Computed values

r²SCAN, harmonic gives Rb2AgBi (Cmcm) (element: Rb) a root-mean-square displacement of Rb along one axis at 298 K by r2SCAN of 0.197 Å.